| Crystal | Symmetry | System | Functional | Remark | Surface formation energy [J/m2] |
|---|---|---|---|---|---|
| Zn6Au4Ba | P-6m2, #187 | (11-21) slab | r²SCAN | - | 0.8 |
| B20 SnRh | - | (210) slab | r²SCAN | - | 1.2 |
| CaNbO3 | Pnma | (012) surface | r²SCAN | perhaps lowered by a distortion | 1.3 |
| NdZnGa | P63mc | (10-12) surface | r²SCAN | - | 1.1 |
| Hg2GeTe4 | I-4, #82 | (110) slab | r2SCAN+rVV10 | - | 0.4 |
| Lu5Si3C | P6_3/mcm, #193 | (0001) slab | r²SCAN | - | 1.3 |
| ZrZn2Sn | P4/mmm | (110) surface | r²SCAN | - | 1.1 |
| CdIn2GeN4 | I-42m | (110) surface | r2SCAN+rVV10 | - | 1.8 |